Calculated properties

r2SCAN ΔSCF on r2SCAN+rVV10 geometries gives a C atom (in C13H17HfO; bonded to 3 H and O) of the adsorbed product of the step O-H* + Hf(MeCp)2Me(OMe) → O-Hf(MeCp)2(OMe)* + CH4 on α-cristobalite SiO2(101) surface with 4.9 single silanol groups per nm² (surface coverage 0.61 nm⁻²) (remark: not checked against measurements; the product may have lower forms) a core-level C 1s binding-energy shift (relative to C bonded to 3 H and O in gaseous Hf(MeCp)2Me(OMe)) of 0.27 eV, an initial-state part of the C 1s shift (relative to C bonded to 3 H and O in gaseous Hf(MeCp)2Me(OMe)) of 0.89 eV and a final-state (screening) part of the C 1s shift (relative to C bonded to 3 H and O in gaseous Hf(MeCp)2Me(OMe)) of -0.62 eV.

RPBE ΔSCF on r2SCAN+rVV10 geometries gives a C atom (bonded to O and Mo; one of 3 alike) of intact adsorbed Mo(CO)6 on clean Mo(110) (surface coverage 0.89 nm⁻²) (remark: not checked against measurements; partly dissociated, with a bond stretched by over 18%) a C 1s core-level shift (work function of the adsorbate-free surface added) with respect to C bound to O and Mo in gaseous molybdenum hexacarbonyl of -2.76 eV.

r2SCAN ΔSCF on r2SCAN+rVV10 geometries predicts that a C atom (bonded to 3 H and O) of intact adsorbed MeOH on amorphous Al2O3 surface at a coverage of 7.2 F atoms per nm² (surface coverage 0.90 nm⁻²) (remark: not checked against measurements; one small patch, and a learned potential made the glass; the surface is metastable, as it has a lower form) has a binding-energy shift of the C 1s XPS peak relative to C attached to 3 H and one O in gaseous methyl alcohol of 1.16 eV, an initial-state part of the C 1s shift (relative to C bonded to 3 H and O in gaseous MeOH) of 2.07 eV and a final-state (screening) part of the C 1s shift (relative to C bonded to 3 H and O in gaseous MeOH) of -0.91 eV.

HSE06 ΔSCF on r2SCAN+rVV10 geometries gives a C atom (bonded to H, N and C, and to Hf of the surface) of intact adsorbed pyrrole on hydroxylated monoclinic HfO2(-111), with 2.3 terminal OH and 2.3 bridging OH per nm² (coverage 0.76 per nm²) (remark: not checked against measurements) a core-level C 1s binding-energy shift (relative to C bonded to H, N and C in gaseous pyrrole) of -0.60 eV.

PBEsol ΔSCF on r2SCAN geometries predicts that a carbon interstitial complexed with a silicon-on-carbon antisite in 4H-SiC (4H polytype, charge 0, on the C site with 4 Si at 1.89 Å, atom: C with 4 Si at 1.90 to 1.92 Å, 3.3 Å from the defect) (remark: such values missed their lab check) has a C 1s XPS chemical shift vs. the equivalent site in the defect-free crystal of 0.26 eV and a C 1s core-level binding energy shift relative to the average over C sites in the perfect crystal of 0.29 eV.

r2SCAN ΔSCF on r2SCAN+rVV10 geometries predicts that a C atom (bonded to 2 H, O and C; C-O 1.44 Å, C-C 1.51 Å; one of 3 alike) of intact adsorbed Si(OEt)4 on p(2×2) asymmetric-dimer reconstruction of clean Si(100) (surface coverage 0.85 nm⁻²) (remark: not checked against measurements; at best metastable, as a reacted form is lower) has a core-level C 1s binding-energy shift (relative to C bonded to 2 H, O and C in gaseous Si(OEt)4) of 0.15 eV, an initial-state part of the C 1s shift (relative to C bonded to 2 H, O and C in gaseous Si(OEt)4) of 1.51 eV and a final-state (screening) part of the C 1s shift (relative to C bonded to 2 H, O and C in gaseous Si(OEt)4) of -1.36 eV.

r2SCAN ΔSCF on r2SCAN+rVV10 geometries predicts that a C atom (bonded to H and 2 N; C-N 1.32 to 1.34 Å) of intact adsorbed 1,2,4-triazole on bare Cu(111) (coverage 1.14 per nm²) (remark: not checked against measurements; a charge-transfer final state, so the main line may lie higher) has a core-level C 1s binding-energy shift (relative to C bonded to H and 2 N in gaseous triazole, 1.32 and 1.34 Å from its heavy neighbours, after adding the adsorbate-free surface's work function) of -1.35 eV and a final-state (screening) part of the C 1s shift (relative to C bonded to H and 2 N in gaseous triazole, 1.32 and 1.34 Å from its heavy neighbours, after adding the adsorbate-free surface's work function) of -2.70 eV.

HSE06 ΔSCF on r2SCAN geometries predicts that a nitrogen vacancy complexed with a carbon atom occupying a silicon lattice site in beta-Si3N4 (charge -1, on the N site with 3 Si at 1.73 to 1.74 Å, atom: C with 3 N at 1.55 to 1.56 Å, part of the defect) (remark: such values missed their lab check) has a C 1s binding energy minus that of carbon substituting for silicon in charge state 0 of -4.51 eV.

PBEsol ΔSCF on r2SCAN+rVV10 geometries predicts that a C atom (bonded to 2 H and 2 C) of intact adsorbed (2,4-dimethylpentadienyl)(ethylcyclopentadienyl)ruthenium on clean Ru(0001) (surface coverage 0.99 nm⁻²) (remark: not checked against measurements; partly dissociated, with a bond stretched by over 18%; the hole is probably overscreened in this small cell; a charge-transfer final state, so the main line may lie higher) has a core-level C 1s binding-energy shift (relative to C bonded to 2 H and 2 C in gaseous Ru(EtCp)(dmpd), after adding the adsorbate-free surface's work function) of -0.01 eV.

HSE06 ΔSCF on r2SCAN geometries predicts that a substitutional oxygen dopant complexed with a substitutional nitrogen dopant in cubic diamond (C) (charge -1, atom: C with 1 O at 1.37 Å and 3 C at 1.51 to 1.58 Å, 1.4 Å from the defect) (remark: such values missed their lab check) has a C 1s XPS chemical shift relative to the defect-free host of 0.51 eV.

RPBE ΔSCF on r2SCAN+rVV10 geometries predicts that a C atom (bonded to H and 2 C, and to Ru of the surface) of intact adsorbed acetylacetone (enol) on bare RuAl(110) (coverage 1.00 per nm²) (remark: not checked against measurements) has a core-level C 1s binding-energy shift (relative to C bonded to H and 2 C in gaseous Hacac, after adding the adsorbate-free surface's work function) of -1.17 eV.